DFT results

At the DFT (r2SCAN) level, the Sn(C)–C(i) pair in cubic diamond (carbon) (charge -2, Cs symmetry, local vibrational mode: the 5th highest of 6 found about its light atoms, mostly of atoms other than the defect's C) (remark: the defect has a further local mode, which wasn't calculated) shows a mode kinetic energy fraction on the 3rd-largest contributor of 3 nearby C atoms of 0.02.
According to r2SCAN ΔSCF, a Zn atom (with a share of the trapped electrons; neighbours O at 1.93, 2.00 and 2.12 Å; nearest metal Ga at 2.58 Å; 1.67 Å from the defect) at an O vacancy with one H 2.4 Å away (charge -1; as H on metal; the missing O was bonded to 2 Ga and 1 Zn; the metals nearest to the vacant site are Ga at 1.5 Å, Zn at 1.7 Å, Ga at 2.1 Å, Ga at 2.6 Å and Ga at 2.9 Å) in a-GaZnO (Ga:Zn = 5:1) (remark: not checked against measurements; a learned potential made the glass; metals trap two of the electrons; without the cell's charged background, about 0.2 eV higher per unit of positive charge) has a Zn 2p chemical shift in binding energy, referenced to the average of all Zn sites in the defect-free film of -0.45 eV.
At the DFT (r2SCAN) level, V_Ga + H near the Al2O3/GaN(0001) interface (depth 3.4 Å in the GaN, Ga-polar (0001) face against Al2O3, interface 1) (remark: one site in one model; the defect moves or rebonds away from this site; includes a wider rearrangement of the stack; the same calculation in HSE06 missed its lab check) shows a Fermi level position above the GaN VBM where the stable charge state changes between +4 and +3 of 0.12 eV and a Fermi level position above the GaN VBM where the stable charge state changes between +3 and -1 of 0.97 eV.
At the optB88-vdW//rev-vdW-DF2 level, the reaction Al(N(CH3)2)I* → Al(N(CH3)2)* + I* on Al/Cu-terminated θ-CuAl2(101) (remark: the same calculation in rev-vdW-DF2 missed its lab check; the surface itself rearranges) shows a barrier height from the adsorbed reactant to the transition state of 0.37 eV.